DFT results

Task: estimate the ωB97M-V/SMD//B3LYP-D4 with 12 explicit outer waters result for the aqueous equilibrium [Sb(OH)3] + NH3 ⇌ [Sb(NH3)(OH)3] (remark: not checked against measurements, and ωB97M-V/SMD's mean absolute error on binding constants is 1.8 log units).
Answer: log Keq at 25 °C 0.6 and ΔrG° at 25 °C -3.5 kJ mol⁻¹

Q: What does r2SCAN give for TiN (Fm-3m) (remark: not checked against measurements)?
A: The bulk ballistic conductance per unit area along [10-1] at 300 K is 1.26 ×10¹⁵ S/m².

Q: What does r2SCAN-D4//ωB97X-D3(BJ) give for the gas-phase dissociative electron attachment e⁻ + AlH2(NEtMe) → AlH2⁻ + NEtMe (remark: not checked against measurements)?
A: The Eth (thermochemical, 0 K) is 2.80 eV.

Task: estimate the transition-state theory on optB88-vdW//r2SCAN+rVV10 result for the reaction O-H* + Hf(NEtMe)4 → O-Hf(NEtMe)3* + HNEtMe (Hf(NEtMe)4 = tetrakis(ethylmethylamido)hafnium) on Mo native oxide, modeled as a-MoO3 with 4.1 OH/nm² (1.46 nm² slab cell, gas phase at 10 Pa) (remark: r2SCAN+rVV10 missed its lab check on sticking probabilities; an upper limit; no saddle was found; one patch of a glass that a learned potential made).
Answer: log10 of the reaction probability at 250 °C 0.0

Task: estimate the LDA on rescaled PBEsol geometries result for the (331) surface plane of NiSi2 (CaF2 type, unreconstructed, vicinal of (111), intact Si-Ni-Si terrace layer, lowest-energy edge (PBEsol, midpoint μ), min. CN = 6 at Ni, stoichiometric) (remark: not checked against measurements).
Answer: work function 4.88 eV

Q: What does optB88-vdW//r2SCAN+rVV10 give for the reaction O-H* + Ru(EtCp)2 → O-Ru(EtCp)* + EtCpH (Ru(EtCp)2 = bis(ethylcyclopentadienyl)ruthenium) at a full inhibitor layer of acetic acid (bound by AcOH + OH* → C2H3O2* + H2O; 4.5 per nm²), less one molecule per cell, on hydroxylated m-ZrO2(-111) with 4.5 × 10¹⁴ bridging OH/cm² (surface cell area 1.33 nm²) (remark: not checked against measurements)?
A: The saddle-point energy relative to the isolated reactants is 1.58 eV, the energy barrier with respect to the adsorbed state is 2.88 eV, the ΔE‡ shift of the TS level by the inhibitor (inhibited − uninhibited, best site on each) is 1.04 eV, the reaction energy to the adsorbed products, relative to the separated reactants is 0.74 eV and the reaction energy between isolated reactants and isolated products is 1.32 eV.

Task: estimate the r2SCAN+rVV10//rev-vdW-DF2 result for H transfer from adsorbed SiH2F2 to the Ni/Si-terminated NiSi(010) surface (unit cell with b < a < c) to give SiHF2* and H* (remark: not checked against measurements).
Answer: ΔE of reaction with adsorbates at infinite separation -0.58 eV

Q: What does ωB97M-V//ωB97X-D3(BJ) give for gaseous HfCl2(NH3) (name: amminedichlorohafnium) (remark: not checked against measurements; spin-contaminated)?
A: The vertical ionization potential is 6.43 eV, the IE_ad is 5.84 eV, the vertical electron affinity (VEA) is 0.49 eV, the adiabatic electron affinity Eea is 0.58 eV and the vertical photodetachment energy of the anion is 0.73 eV.

Task: estimate the PW6B95-D3(BJ)//ωB97X-D3(BJ) result for the gas-phase ligand exchange SiH2I2 + SiH2Cl2 → SiH2ClI + SiH2ClI (remark: not checked against measurements).
Answer: enthalpy change of the reaction at 298 K 3.8 kJ mol⁻¹

Task: estimate the rev-vdW-DF2//r2SCAN+rVV10 result for the etch step *AlF + HCl(g) → *AlF-Cl + H (on 1 O) (HCl splitting its H-Cl bond) on a-Al2O3 (7.2 F/nm²) (at a site with one Al that starts bonded to F at 1.78, O at 1.80, O at 1.88, O at 1.88 and O at 1.88 Å, 1.11 nm² cell) (remark: not checked against measurements; a lower path may exist; a surface atom is also pulled from its site; one patch of a glass that a learned potential made; one site of one small amorphous model; the surface is metastable, as it has a lower form).
Answer: reaction barrier measured from the adsorbed initial state 0.41 eV, ΔETS vs. isolated reactants -0.23 eV and Ea (reverse) 0.88 eV

Task: estimate the ωB97M-V with measured sublimation enthalpies and rev-vdW-DF2's formation energy of the solid result for the reaction Ru(Me-amd)2(CO)2(g) + SiH4(g) → RuSi(s) + 2 CH3NCCH2(g) + 2 HCN(g) + 2 CO(g) + 5 H2(g) (Me-amd: N,N'-dimethylacetamidinate) (remark: this method missed its lab check).
Answer: ΔH_298K for the reaction 5.47 eV

Q: What does r2SCAN give for a Ga atom (neighbours O at 1.82, 1.83 and 1.93 Å; nearest metal Ga at 2.90 Å; 2.63 Å from the defect) with the most spin in its sphere at interstitial H (charge 0; as a hydroxyl; nearest metals Ga at 2.4 Å, Ga at 2.6 Å, Ga at 2.6 Å, Ga at 3.2 Å and Ga at 3.2 Å) in amorphous Ga2O3 (a-Ga2O3) (remark: not checked against measurements; a learned potential made the glass; this method's Ga and In couplings were 30 to 70% too small in two measured radicals; the isotropic part lacks core polarization; this form is never the stable one in HSE06)?
A: The isotropic hyperfine coupling a_iso of gallium-69 is 2390 MHz, the ⁶⁹Ga principal hyperfine coupling (smallest in magnitude) is 2317 MHz, the principal ⁶⁹Ga HFCC (middle in magnitude) is 2320 MHz and the largest-magnitude ⁶⁹Ga A-tensor principal component is 2532 MHz.

Task: estimate the r2SCAN+rVV10//rev-vdW-DF2 result for an adlayer of CH3 on Al/Rh-terminated RhAl(110) (1.01 nm² cell) (remark: not checked against measurements; the surface itself rearranges; a forced packing, past saturation; may be far too high, as forms that rebuild the surface were set aside).
Answer: average adsorption energy per adsorbate at a coverage of 12.9 nm⁻² (negative if bound) -0.88 eV

Q: What does r2SCAN give for a freestanding (110) thin film (t = 1.09 nm) of Ir (Fm-3m) (8 layers of atoms, upper face decorated with ordered nitrogen adatoms (9.5 nm⁻²), J ∥ [1-10], T = 300 K) (remark: not checked against measurements; the adsorbed layer is unstable against desorbing as molecules)?
A: The Sharvin conductance per unit width with EF shifted by -0.2 eV is 20.1 G₀/nm, the Sharvin conductance per unit width with EF shifted by -0.1 eV is 19.8 G₀/nm, the Sharvin conductance per unit width with EF shifted by +0.1 eV is 19.9 G₀/nm and the Sharvin conductance per unit width with EF shifted by +0.2 eV is 19.2 G₀/nm.

Q: What does PBE0-D3(BJ)//ωB97X-D3(BJ) give for the gas-phase dissociative electron attachment e⁻ + RuF2Cl → RuFCl⁻ + F (remark: not checked against measurements)?
A: The Eth (thermochemical, 0 K) is 1.23 eV.

Task: estimate the r2SCAN + a Boltzmann size-effect model result for Cu2As (P4/nmm) (single-crystalline, (001) top surface, in-plane current with I ⟂ [100], specularity parameter p = 0 at all surfaces) (remark: not checked against measurements; its bulk resistivity comes from a calculation that missed its lab check).
Answer: ρ(295 K) of a square wire, w = h = 5 nm 28.2 μΩ cm, ρ(295 K) of a square wire, w = h = 10 nm 20.1 μΩ cm and ρ(295 K) of a square wire, w = h = 20 nm 16.0 μΩ cm